Calculated properties

Ta28O33 [P4/mmm]; r²SCAN; E_f -2.27 eV per atom
Ni3V2O8 [R-3m]; r2SCAN+U; E_f -1.88 eV per atom
K3Mg2Cl7 [I4/mmm]; r2SCAN+rVV10; E_f -2.28 eV per atom
GaNb5O12 [P-1]; r²SCAN; E_f -2.69 eV per atom
ZrCo2Al5 [I4/mmm]; r²SCAN; E_f -0.52 eV per atom
PbTcO3 [C2221]; r²SCAN; E_f -1.46 eV per atom
Mg6Sc2O9 [P-31m]; r²SCAN; E_f -3.18 eV per atom
Sr3Ru8O16 [P-1]; r²SCAN; E_f -1.48 eV per atom
Na2Ba5Pt4Zn4C12 [P-3m1], no spin; r2SCAN+rVV10; E_f -0.35 eV per atom
CaY2ZrS6 [C2/m]; r2SCAN+rVV10; E_f -2.23 eV per atom
In2SeS2 [I41/amd]; r²SCAN; E_f -0.75 eV per atom
Ac3GeTe2 [I4/mmm]; r2SCAN+rVV10; E_f -1.56 eV per atom
Mg2Pt6B [Fm-3m]; r²SCAN; E_f -0.70 eV per atom
RbGaSe2 [C2/c]; r2SCAN+rVV10; E_f -1.10 eV per atom
Zr2TaSi [P42/n]; r²SCAN; E_f -0.51 eV per atom
Mg2Sn3Se5S3 [P213]; r2SCAN+rVV10; E_f -0.79 eV per atom